Computed values

Cs4In2S5 (P-1, #2) by HSE06 hybrid DFT => calculated maximum bandgap in the neighbourhood of the Fermi energy 3.338 eV, calculated gap between the highest occupied and lowest unoccupied levels 3.338 eV
Mn4FePtNi4(110) (P4/m, #83), t_film = 18.8 Å by HSE06 hybrid DFT => work function Φ 3.6 eV
Ti3AgTe6 (R-3, #148) by PET-OMAD-S (machine-learned potential) => ΔH_f -0.6 eV atom⁻¹
Rh2Ni3(001) (Immm, #71), t_film = 12.8 Å by WC => net spin moment 0.6 Bohr magnetons per atom
wolframite-type scandium tantalate (P2/c, #13) by RPA@r2SCAN => ΔH_f -3.4 eV atom⁻¹
ordered Cd0.25Hg0.75S (Pmn21, #31), bismuth at the cadmium position (BiCd), 1 of 4 replaced by HSE06 hybrid DFT => calculated maximum bandgap in the neighbourhood of the Fermi energy 1.149 eV, calculated gap between the highest occupied and lowest unoccupied levels 0.000 eV
MnP-type rhodium germanide by r2SCAN meta-GGA => average DOS within approximately ±0.2 eV of the Fermi level 0.424 states/eV per atom
Rb2MgZnF6 (P4/mmm, #123), neutral rubidium vacancy defect (VRb), 30-atom supercell by DFT-LDA => total spin magnetic moment of the cell 0.918 μ_B, maximum atom-resolved spin moment 0.103 μ_B
Ga2Al3P4As (Imm2, #44) by r2SCAN meta-GGA (remark: doubtful) => CBM effective mass 0.37 m₀
YAgZrS4 (Imma, #74), selenium at the sulfur position (SeS) (next to 1 Ag, 2 Y and 1 Zr), 1 of 16 replaced by PET-OMat-S (machine-learned potential) => substitution energy 0.4 eV
ZrIn2Ga (P4/mmm, #123), niobium at the zirconium position (NbZr), 1 of 8 replaced by DFT (PBEsol) => average DOS within approximately ±0.4 eV of the Fermi level 0.434 states/eV per atom
VCrPd6 (P4/mmm, #123), neutral chromium vacancy defect (Va_Cr), 32-atom supercell by DFT (PBEsol) => mean outward relaxation of the nearest neighbours around the defect 0.004 angstrom, largest displacement of a host atom 0.038 angstrom